First-principles data

r2SCAN+rVV10 run on GaO (Pnnm) finished: degree of cancellation of the positive thermal expansivity contribution by negative-γ phonon modes at room temperature (r2SCAN meta-GGA) = 9 %
r2SCAN+rVV10 run on NaCl finished: degree of cancellation of the positive thermal expansivity contribution by negative-γ phonon modes at room temperature (r2SCAN meta-GGA) = 0.00 %